m-phase HfO₂(010) film between TiN(001) contacts, interstitial N (2.1 Å into the monoclinic HfO2(010) from the electrode's outer plane; nearest its centre are N at 0.0 Å, Ti at 2.1 Å and Hf at 2.2 Å) in a stack; PBEsol on r2SCAN geometries (remark: atoms' shifts narrowly missed their lab check; one small model of the interface; the stack has a lower, rebuilt form; includes a wider rearrangement of the stack; atoms move off their sites); initial-state Ti 2p binding-energy shift caused by the defect (one atom 2.1 Å from the defect's centre) 0.18 eV; initial-state Hf 4f binding-energy shift caused by the defect (mean over 2 atoms 2.2 Å from the defect's centre) -0.32 eV; initial-state Hf 4f binding-energy shift caused by the defect (one atom 2.3 Å from the defect's centre) -0.35 eV; initial-state Hf 4f binding-energy shift caused by the defect (one atom 2.4 Å from the defect's centre) 0.05 eV; initial-state O 1s binding-energy shift caused by the defect (one atom 2.6 Å from the defect's centre) -1.25 eV; initial-state O 1s binding-energy shift caused by the defect (one atom 2.9 Å from the defect's centre, the lower in value of 2 sorts there) -0.56 eV